Calculated properties

| formula | system | functional | remark | result |
|---|---|---|---|---|
| (0001) surface of β-Si3N4 covered by 6.0 NH2 and 6.0 NH per nm² | reaction N-Zr(C5H5)(NMe2)2* + NH3 → N-Zr(C5H5)(NH2)(NMe2)* + HNMe2 (co-reactant's ligand exchange; following N-H* + ZrCp(NMe2)3 → N-Zr(C5H5)(NMe2)2* + HNMe2; the grafted Zr is bonded to one NH of the surface), 1.50 nm² surface cell | ωB97M-V//r2SCAN+rVV10 | r2SCAN+rVV10 missed its lab check on barriers | activation barrier (from the adsorbed state) 0.85 eV; transition-state energy (relative to the separated reactants) 0.46 eV; reverse barrier (from the adsorbed products) 0.48 eV; overall barrier (largest rise from any state to a later one, desorption included) 0.85 eV |
| Ru(0001) surface with a 1/4 ML p(2×2) oxygen adlayer in hcp hollow sites | C atom (in C7H9; bonded to H and 2 C, and to Ru of the surface; C-C 1.43 to 1.45 Å, C-surface Ru 2.23 Å; one of 3 alike) of the adsorbed product of the step Ru(EtCp)2 → Ru(EtCp)* + EtCp*, surface coverage 0.99 nm⁻² | PBEsol ΔSCF on r2SCAN+rVV10 geometries | its lab check passed, but had no case like this; the product may have lower forms | core-level C 1s binding energy (from the Fermi level, calibrated to one measured line) 284.20 eV |
| amorphous SiO2 surface bearing 4.1 OH groups per nm² | reaction Ru(tmm)(CO)3 → Ru(tmm)(CO)2* + CO (Ru(tmm)(CO)3 = tricarbonyl(trimethylenemethane)ruthenium) at a full inhibitor layer of 2,2,6,6-tetramethyl-3,5-heptanedione (enol) (bound by Hthd + OH* → C11H19O2* + H2O; 1.4 per nm²), 1.45 nm² supercell | r2SCAN+rVV10 | an unconfirmed saddle; one patch of a glass that a learned potential made; the reference layer relaxed to a lower form; the slab has a lower form | reacting Ru-O distance at the transition state 2.97 Å; reacting Ru-C distance at the transition state 3.30 Å |
| the gas-phase protolysis Zn(CH3)2 + CH3OH → Zn(CH3O)(CH3) + CH4 | - | ωB97X-D3(BJ) | - | activation entropy at 298 K and 1 bar (from separated reactants, singlet path) -132.8 J/(mol K); zero-point contribution to the activation enthalpy (from separated reactants, singlet path) -8.1 kJ/mol |
| CH3C(C)CH3(ads) on NiAl(110) with Al/Ni termination | - | r2SCAN+rVV10//rev-vdW-DF2 | the same calculation in rev-vdW-DF2 missed its lab check | formation energy (against CH4(g) and H2(g)) 3.92 eV |
| the aqueous conversion of [Co(C4H5O6)(H2O)4]⁺ (octahedral, quartet, ligand bound by 1 alcohol OH and 1 carboxyl O, protonated at alcohol O, carboxyl O and coordinated alcohol O) to [Co(C4H5O6)(H2O)5]⁺ (octahedral, quartet, ligand bound by 1 carboxyl O, protonated at alcohol O ×2 and carboxyl O) | balanced by liquid water; ligand, in any protonation state: L-tartrate | ωB97M-V/SMD//B3LYP-D4 with no outer waters | not checked against measurements | standard Gibbs energy change at 25 °C 9.6 kJ/mol |
| gaseous HfCl3(NEtMe) | name: trichloro(ethylmethylamido)hafnium | ωB97X-D3(BJ) | - | largest Cl-Hf-N angle 108 degrees |
| amorphous InGaZnO4 with a low mass density of 5.24 g cm⁻³ | Zn atom (bonded to 4 O; 3.29 Å from the defect) at interstitial H (charge +1; as a hydroxyl; nearest metals Zn at 2.4 Å, In at 2.6 Å, Zn at 2.6 Å, Zn at 2.8 Å and In at 2.9 Å) | HSE06 on r2SCAN geometries | such values missed their lab check; a learned potential made the glass | quadrupole coupling C_Q of ⁶⁷Zn 21.4 MHz |
| HfF4 on an amorphous Si2N2O substrate functionalized with NH2 (1.7/nm²), OH (3.4/nm²) and NH (3.4/nm²) | molecular adsorbate, areal density 0.85 nm⁻² | HSE06-D3//r2SCAN+rVV10 | not checked against measurements; one small patch, and a learned potential made the glass; the surface is metastable, as it has a lower form | adsorption energy (negative if bound) -1.85 eV |
| Si-terminated hexagonal MoSi2(10-11) with adsorbed Mo(CO)5 | - | rev-vdW-DF2 | the surface itself rearranges | longest C-O bond length within the adsorbate 1.52 Å |
| amorphous In-Ga-Zn oxide (In:Ga:Zn = 2:1:3) | Ga atom (with a share of the trapped electrons; neighbours O at 1.80, 1.88 and 1.91 Å; nearest metal In at 2.87 Å; 1.67 Å from the defect) at an O vacancy (charge 0; the missing O was bonded to 2 In, 1 Ga and 1 Zn; nearest metals Ga at 1.7 Å, In at 2.1 Å, In at 2.4 Å, Zn at 2.7 Å and Zn at 2.9 Å) | LAK ΔSCF on r2SCAN geometries | not checked against measurements; a learned potential made the glass; it may ionize in a larger cell | core-level Ga 2p binding-energy shift (relative to its element's mean in the defect-free film) -1.42 eV |
| gallium nitride | Na_Ga center, charge -1, spin 1/2, about Cs symmetry, nucleus: Ga with 4 N at 1.93 to 1.95 Å, 1.95 Å from the atom with the most spin | r2SCAN on HSE06 geometries | the isotropic part lacks core polarization; in a test radical the isotropic part was over 25% off the all-electron value | isotropic ⁶⁹Ga hyperfine coupling a -91.1 MHz; axial ⁶⁹Ga hyperfine coupling b (A∥ = a + 2b) 2.33 MHz |